First-principles data

We ran RPBE on rescaled rev-vdW-DF2 geometries on a single carbon atom substituted into the ruthenium lattice 0.7 Å beneath the (10-10) face (C shifts off the site during geometry optimization) (remark: the same calculation in rev-vdW-DF2 missed its lab check on pure metals) and found that its C-on-Ru formation energy E<sub>form</sub> (chemical potentials: gas-phase CH<sub>4</sub> − 2 H<sub>2</sub> for C, elemental solid for Ru) is 3.10 eV and its ΔE<sub>seg</sub> (this site minus the equivalent site at 4.6 Å depth) is -1.58 eV.
We ran r2SCAN + transition-state theory with r2SCAN vibrations on the Si self-interstitial in PdSi (Pnma, orthorhombic) (remark: this method missed its lab check on diffusion in compounds; its lowest form is Si on Pd's site plus Pd interstitial; a lower path may exist) and found that its log₁₀ of the defect's own diffusivity parallel to a (cm²/s, not multiplied by defect concentration) at 300 °C is -9.4.
We ran transition-state theory on r2SCAN+rVV10 on the reaction PHC(CH3)3* → PC(CH3)3* + H* (decomposition of an adsorbed fragment; the group's H moves to a surface Si atom that is three or more bonds from its site, and its P atom bonds to a surface Si atom that is two bonds from its site) at the two atoms of one dimer (Si-PHC(CH3)3 and Si-H) on Si(001)-(2×1), bare except at the reaction site (surface cell area 2.36 nm²) (remark: this method missed its lab check on barriers) and found that its lg(k/s⁻¹) at 400 °C is 6.4, its lg(k/s⁻¹) at 600 °C is 7.8, its lg(k/s⁻¹) at 800 °C is 8.8 and its lg(k/s⁻¹) at 1000 °C is 9.4.
When the gas-phase protolysis Ir(MeCp)(cod) + HI → Ir(cod)I + MeCpH (MeCpH: 1-methylcyclopentadiene, cod: 1,5-cyclooctadiene) is calculated with ωB97X-D3(BJ), the first reactant's reacting Ir–C bond length is 2.20 Å, the Mayer bond order of the first reactant's reacting iridium–carbon bond is 1.95, the Hirshfeld atomic charge on iridium in reactant 1 is 0.19 e, the H–I interatomic distance for the bond undergoing reaction in the second reactant is 1.61 Å and the MBO(H–I) for the reacting bond in the second reactant is 0.99.
When C49 ZrSi<sub>2</sub> (monocrystalline with (111) top facet, current flow along [10-1], zero surface specularity) is calculated with r2SCAN + a Boltzmann size-effect model (remark: not checked against measurements; its bulk resistivity comes from a calculation that missed its lab check), the electrical resistivity as a 5 nm thin film at 295 K is 29.6 μΩ-cm, the electrical resistivity as a 10 nm thin film at 295 K is 21.7 μΩ-cm and the electrical resistivity as a 20 nm thin film at 295 K is 17.4 μΩ-cm.
When the gas-phase reaction CH3C(CH2)NCH2 → CH2CNCH2 + CH3 is calculated with a collision-limit estimate on r2SCAN-D4//PBE0-D3(BJ) with Lindemann falloff (remark: not checked against measurements), the log10 of the upper-bound rate coefficient in s⁻¹ (300 °C, 100 Pa N<sub>2</sub> buffer gas) is -9.7.
When aqueous peracetic acid oxidation of the Ge-Si bond in a Ge(OSiH<sub>3</sub>)<sub>2</sub>(SiH<sub>3</sub>)-SiH<sub>3</sub> cluster representing SiGe with a native oxide layer (stepwise oxidation mechanism, 3 additional explicit waters, etchant concentration 1 mol/L) is calculated with ωB97M-V/SMD//B3LYP-D4 (remark: this method missed its lab check), the G<sub>rel</sub> of the reactant complex (RC) at 25 °C, with the infinitely separated reactants set to zero is 19.9 kJ mol⁻¹, the G(TS1) − ΣG(isolated reactants) at 25 °C (Ge–O bond formation and 3 H transfers) is 67.2 kJ mol⁻¹, the Gibbs energy change from the separated reactants to the first intermediate (adduct) at 25 °C is 60.4 kJ mol⁻¹, the Gibbs energy of the second transition state relative to the separated reactants (Si-O forms and Ge-O breaks, 25 °C) is 82.0 kJ/mol, the Gibbs energy of the second intermediate relative to the separated reactants (with the bond whole, 25 °C) is 68.5 kJ/mol and the Gibbs energy of the third transition state relative to the separated reactants (Ge-O forms, Ge-Si breaks, O-O breaks and H transfer, 25 °C) is 79.1 kJ/mol.
We ran LAK on YAl (Pm-3m) (r2SCAN structure) and found that its areal ballistic conductance for transport normal to the (001) plane is 0.292 ×10¹⁵ S/m², its areal ballistic conductance for transport normal to the (110) plane is 0.299 ×10¹⁵ S/m² and its areal ballistic conductance for transport normal to the (111) plane is 0.297 ×10¹⁵ S/m².
We ran r2SCAN+rVV10//rev-vdW-DF2 on the reaction CH3CH(CH3)NH* → CH3CH(CH3)N* + H* on Ni/Si-terminated NiSi(111) (remark: not checked against measurements) and found that its reaction energy for separately adsorbed reactants and products is -0.37 eV.
We ran PBE0-D3(BJ)/SMD//B3LYP-D4 on the B-O bond-breaking step in wet etching of B<sub>2</sub>O<sub>3</sub> (modeled by the B(OH)<sub>2</sub>-OB(OH)<sub>2</sub> cluster) by liquid water (model with 3 extra explicit waters, reacting associatively in pure water) (remark: this method missed its lab check; the change with temperature is unreliable) and found that its log₁₀(k<sub>TST</sub>/s⁻¹) per bond (pure H₂O, 80 °C) is 4.5 and its log₁₀(k<sub>TST</sub>/s⁻¹) per bond (pure H₂O, 160 °C) is 4.5.
We ran rev-vdW-DF2 on the band of the scissor of NH2 bonded to Si (one mode per cell) at the reacting site after the step N-H* + Hf(NEtMe)4 → N-Hf(NEtMe)3* + HNEtMe on (101)-oriented alpha-cristobalite SiO<sub>2</sub> with 4.9 surface NH<sub>2</sub> sites per nm² (1.6 nm² supercell) (remark: not checked against measurements; one of several forms of this termination; the product may have lower forms) and found that its integrated IR absorption intensity per cell, polarised along the surface normal is 12 km/mol.
When the reaction Al* + 3 F* + 3 HNMe2(g) → Al vacancy + Al(NMe2)3(g) + 3 HF(g) at a top Al atom (originally bonded to 2 O and 2 F) on amorphous Al2O3 with 7.2 F per nm² (1.11 nm² cell) is calculated with HSE06-D3(BJ)//r2SCAN+rVV10 (remark: r2SCAN+rVV10 missed its lab check on which materials etch; one patch of a glass that a learned potential made; the surface is metastable, as it has a lower form), the overall reaction energy per atom removed is 6.19 eV.
We ran r2SCAN-D4/SMD//B3LYP-D4 with 12 explicit outer waters on the aqueous-phase ligand substitution step [Ni(NH<sub>3</sub>)<sub>4</sub>(H<sub>2</sub>O)<sub>2</sub>]²⁺ + NH<sub>3</sub> ⇄ [Ni(NH<sub>3</sub>)<sub>5</sub>(H<sub>2</sub>O)]²⁺ + H<sub>2</sub>O (remark: the same calculation in ωB97M-V/SMD missed its lab check; the method's mean absolute error on like measurements is 1.9 log units) and found that its log10 of the complex formation constant at 25 °C is 4.4.
When Si–N bond rupture upon H<sub>3</sub>PO<sub>4</sub> attack on the silicon nitride model compound SiH(OH)<sub>2</sub>-NHSiH<sub>3</sub> in aqueous media (3 extra explicit H2O, [etchant] = 1 M, associative pathway) is calculated with PBE0-D3(BJ)/SMD//B3LYP-D4 (remark: this method missed its lab check), the G<sub>rel</sub> of the reactant complex (RC) at 25 °C, with the infinitely separated reactants set to zero is 17.9 kJ mol⁻¹, the free energy of TS1 (Si–O formation with H transfer) relative to the isolated reactants at 25 °C is 38.0 kJ mol⁻¹, the Gibbs free energy of the intermediate (adduct) relative to the separated reactants at 25 °C is 1.1 kJ mol⁻¹, the ΔG<sub>TS2</sub> relative to the free reactants (Si-N breaking, T = 25 °C) is 8.7 kJ mol⁻¹ and the G(product complex) − G(separated reactants) at 25 °C is -43.5 kJ mol⁻¹.
We ran HSE06 on a Si vacancy near the heterointerface of Si<sub>0.5</sub>Ge<sub>0.5</sub> coherently grown on Si(001) (0.7 Å into the Si from interface 1, at a site bonded to 1 Ge + 3 Si) (remark: one site in one model; the defect moves or rebonds away from this site; this method missed its lab check) and found that its thermodynamic charge transition level ε(-1/-2) referenced to the Si<sub>0.5</sub>Ge<sub>0.5</sub> valence band maximum is 0.52 eV, its depth of the (-1/-2) level below the Si<sub>0.5</sub>Ge<sub>0.5</sub> conduction band minimum is 0.21 eV, its (-1/-2) charge transition level above the Si VBM is 1.03 eV and its (-1/-2) charge transition level below the CBM of Si is 0.09 eV.
When the gas-phase reaction ZnFCl → ZnF + Cl is calculated with r2SCAN-D4//PBE0-D3(BJ), the BDE at 298 K is 424.8 kJ mol⁻¹.
We ran r2SCAN+rVV10//rev-vdW-DF2 on SiBr<sub>3</sub>CH<sub>3</sub>* → SiBr<sub>3</sub>* + CH<sub>3</sub>* on the Si-terminated C49-TiSi<sub>2</sub>(021) surface (a < c < b) (remark: not checked against measurements) and found that its reaction energy for separately adsorbed reactants and products is -0.91 eV.
When a pair made of a F-on-O substitution and an O vacancy in bixbyite In<sub>2</sub>O<sub>3</sub> (charge +1, atom: F with 4 In at 2.21 to 2.52 Å and 5 O at 2.72 to 2.84 Å, part of the defect) is calculated with r2SCAN ΔSCF (remark: such values missed their lab check, which had only other elements), the F 1s core-level binding energy shift relative to substitutional F on the O site in charge state +1 is -0.29 eV, the initial-state F 1s binding-energy shift with respect to the F_O defect with charge +1 is -0.19 eV and the final-state screening term in ΔE<sub>B</sub>(F 1s) relative to F_O(q = +1) is -0.10 eV.
We ran PBE0-D3(BJ)//ωB97X-D3(BJ) on the gas-phase dissociative electron attachment e⁻ + WF2Cl → WF2⁻ + Cl (remark: not checked against measurements; a ground state's spin is unsure) and found that its minimum energy thermochemically required for the reaction at 0 K is 3.16 eV.
We ran r2SCAN on an O atom (bonded to 4 Zn; 3.65 Å from the defect) at interstitial H (charge -1; as a hydroxyl; nearest metals Zn at 2.5 Å, Zn at 2.5 Å, Zn at 2.6 Å, Zn at 2.6 Å and Zn at 3.1 Å) in amorphous Ga-Zn-O with Ga:Zn = 1:5 (remark: such values missed their lab check; a learned potential made the glass; metals trap two of the electrons, and in HSE06 such forms are almost never as stable as charge +1; includes a lasting rearrangement of the glass) and found that its nuclear quadrupole coupling constant C_Q of ¹⁷O is 1.84 MHz and its quadrupole asymmetry parameter η is 0.82.
We ran B2GP-PLYP-D3(BJ)//ωB97X-D3(BJ) on the gas-phase dissociative ionization e⁻ + InMe(NH2)2 → InMe(NH2)⁺ + NH2 + 2 e⁻ (remark: not checked against measurements) and found that its minimum energy thermochemically required for the reaction at 0 K is 9.31 eV.
When an ordered monolayer of the amine C12H27N (R-NH2 → RNH2*, R = dodecyl) on bare m-HfO<sub>2</sub>(-111) surface (packing density 2.29 molecules/nm², 1 per supercell) is calculated with rev-vdW-DF2 (remark: this kind of calculation missed its lab check), the molecular layer thickness, taken as the vertical distance from the uncoated surface's top atom to the layer's top atom, H not counted is 7.2 Å.
When an O atom (bonded to 1 In, 1 Ga and 1 Zn at 1.79 to 2.03 Å) in amorphous In-Ga-Zn oxide (In:Ga:Zn = 4:2:3) (defect-free, quenched sample 4) is calculated with HSE06 on r2SCAN geometries (remark: such values missed their lab check; a learned potential made the glass), the nuclear quadrupole coupling constant C_Q of ¹⁷O is 3.81 MHz.
When the gas-phase reaction AlH2(OtBu) → AlH + tBuOH is calculated with ωB97M(2)//PBE0-D3(BJ) (remark: not checked against measurements), the one-step enthalpic barrier at 298 K is 296.4 kJ mol⁻¹.